Computed values

AuSn5 (Cmmm) by DFT (r2SCAN) → minimum Au–Sn interatomic distance 2.95 Å, shortest Sn–Sn bond length 3.20 Å
In2Al (I4/mcm, #140) by DFT (r2SCAN) → shortest Al–Al bond length 2.79 Å, minimum In–Al interatomic distance 3.02 Å
Sr2Pt3AgBi4 (P-4m2) by r2SCAN+rVV10 → minimum Pt–Bi interatomic distance 2.69 Å, minimum Ag–Bi interatomic distance 2.83 Å, minimum Sr–Pt interatomic distance 3.59 Å
Co2NiInC (P4/mmm, #123) by DFT (r2SCAN) → minimum Co–C interatomic distance 1.91 Å, minimum Ni–C interatomic distance 1.92 Å, minimum Ni–In interatomic distance 2.70 Å
MnPd5P (P4/mmm) by DFT (r2SCAN) → minimum Pd–P interatomic distance 2.41 Å, minimum Mn–Pd interatomic distance 2.76 Å
Ba6Ag3N (P2_1/c, #14) by DFT (r2SCAN) → minimum Ba–N interatomic distance 2.75 Å, minimum Ba–Ag interatomic distance 3.31 Å
Li2MnSiSe4 (Pmn2_1, #31) by DFT (r2SCAN) → minimum Si–Se interatomic distance 2.27 Å, minimum Li–Se interatomic distance 2.51 Å, minimum Mn–Se interatomic distance 2.52 Å
Cu2GaSe2S (Cc, #9) by DFT (r2SCAN) → minimum Cu–S interatomic distance 2.28 Å, minimum Ga–S interatomic distance 2.33 Å, minimum Cu–Se interatomic distance 2.37 Å
Mg6AuZn (I4/mmm, #139) by DFT (r2SCAN) → minimum Mg–Au interatomic distance 2.81 Å, minimum Mg–Zn interatomic distance 2.81 Å, shortest Mg–Mg bond length 3.12 Å
Ag5PTe4Br2 (Amm2) by r2SCAN+rVV10 → minimum P–Te interatomic distance 2.47 Å, minimum Ag–Br interatomic distance 2.74 Å, minimum Ag–Te interatomic distance 2.74 Å
LaMg5P4 (P-3m1) by DFT (r2SCAN) → minimum Mg–P interatomic distance 2.54 Å, minimum La–P interatomic distance 3.07 Å
Ag2BAsS4 (Pmn2_1, #31) by DFT (r2SCAN) → minimum B–S interatomic distance 1.90 Å, minimum As–S interatomic distance 2.27 Å, minimum Ag–S interatomic distance 2.50 Å
Sc4ZrRu (P4/mmm, #123) by DFT (r2SCAN) → minimum Sc–Ru interatomic distance 2.75 Å, minimum Sc–Zr interatomic distance 3.17 Å
Pd2HfSn (P4/mmm) by DFT (r2SCAN) → shortest Pd–Pd bond length 2.77 Å, minimum Pd–Hf interatomic distance 2.82 Å, minimum Pd–Sn interatomic distance 2.97 Å
Li5V7O12 (P1, #1) by r2SCAN+U → minimum V–O interatomic distance 1.99 Å, minimum Li–O interatomic distance 2.01 Å
TaNb5Ru2 (I4/mmm) by DFT (r2SCAN) → shortest Nb–Nb bond length 2.79 Å, minimum Nb–Ru interatomic distance 2.79 Å, minimum Ta–Nb interatomic distance 2.79 Å